Cu3HgCo4S8 [R-3m, No. 166]
functional: r²SCAN
DOS near E_F (about ±0.4 eV): 0.335 states/eV per atom
HgCoS2–CuCoS2 mixing energy (R-3m endmembers as reference): 17.94 meV atom⁻¹

TaNbMoP3 [Amm2], neutral P vacancy (next to 2 Nb and 4 Ta), 30-atom cell
functional: r²SCAN
average outward movement of the atoms coordinating the defect site: 0.015 angstrom
largest displacement of a host atom: 0.048 angstrom

Zr3Zn3N [Fd-3m], Ta substituting for Zr, 1 in 12
functional: GGA-PBEsol
DOS near E_F (about ±0.4 eV): 0.640 states/eV per atom

LuBiO4 [C2/c, No. 15]
functional: HSE
calculated smallest direct gap: 2.344 eV

TaFeCo4 [F-43m, No. 216]
functional: HSE
DOS near E_F (about ±0.4 eV): 0.375 states/eV per atom
spin polarization P close to the Fermi level: 0.53 %
maximum atom-resolved spin moment: 3.355 Bohr magnetons

K2SCl6 [Fm-3m], neutral Cl vacancy, 36-atom cell
functional: MS-PBEl
net μ_spin per cell: 0.998 Bohr magnetons
maximum atom-resolved spin moment: 0.344 Bohr magnetons

Y4PtCu3 [Pmm2]
functional: HSE
DOS near E_F (about ±0.4 eV): 0.599 states/eV per atom

LaCoGeN [P4/nmm]
functional: HSE
DOS near E_F (about ±0.4 eV): 0.297 states/eV per atom

LiN3 [R-3m, No. 166]
functional: sX-LDA
calculated band gap E_g: 4.5 eV

Mo4Pd3Pt5 [C2, No. 5]
functional: GGA-PBEsol
cell volume per atom: 15 Å3/atom

Mg3Zn4O7 [Imm2, No. 44], neutral O-site vacancy (site 3 of 4), 28-atom cell
functional: HSE
calculated widest band gap in the vicinity of the Fermi level: 2.476 eV
calculated E_gap (HOMO-LUMO): 2.476 eV

InAl3GaBP6 [Cm, No. 8]
functional: r²SCAN
CBM effective mass: 0.29 m_e

TiV2Ir [F-43m, No. 216], (110) surface, 8.5 Å film
functional: HSE
WF: 4.7 eV

HfSnO4 [Pmmm, No. 47], Cl replacing O (next to 1 Hf and 2 Sn), 12.5% Cl
functional: r²SCAN
calculated widest band gap in the vicinity of the Fermi level: 1.061 eV
calculated E_gap (HOMO-LUMO): 0.000 eV

double perovskite La2CoPtO6
functional: optB88-vdW
remark: doubtful: it includes the strain energy of another functional's geometry
ΔE_f: -2.4 eV atom⁻¹

PtPdAgAl [P4mm], neutral Pt-on-Al antisite, 32-atom cell
functional: HSE
DOS near E_F (about ±0.4 eV): 0.218 states/eV per atom

LaNiO6I [P312, No. 149]
functional: CHGNet 0.3.0+D3(BJ) (machine-learned potential)
isotropic shear modulus μ (Hill approximation): 33.93 GPa
Young's modulus (Voigt–Reuss–Hill average): 93.50 GPa
c11: 187.9 GPa
c12: 119.7 GPa
c13: 101.2 GPa
c33: 146.8 GPa

Ti3Pt3GeSi2 [Imm2, No. 44]
functional: r²SCAN
unit-cell edge length a: 4.166 angstrom
lattice parameter b: 12.50 angstrom
lattice parameter c: 5.895 angstrom

La6PSb5 [C2/m, No. 12], (010) surface, 20.3 Å film
functional: DFT-LDA
WF: 4.0 eV

Fe6Al2B [P-62m, No. 189]
functional: r²SCAN
unit-cell edge length a: 6.439 angstrom
lattice parameter c: 2.886 angstrom

Nb3Au2 [I4/mmm, No. 139], Co replacing Au, 10% Co
functional: BEEF-vdW
DOS near E_F (about ±0.4 eV): 0.745 states/eV per atom

Co2AgCu [R3m, No. 160], (11-20) surface, 6.5 Å film
functional: r²SCAN+rVV10
magnetic moment: 1.0 μB per atom

Ni3Sn [P63/mmc], Ga substituting for Sn, 1 in 6
functional: DFT-LDA
remark: doubtful: it includes the strain energy of another functional's geometry
substitutional energy: -0.7 eV

CaAg2In [P6_3/mmc, No. 194], (10-10) surface, 4.1 Å film
functional: SOGGA
remark: doubtful
DOS near E_F (about ±0.2 eV): 0.479 states/eV per atom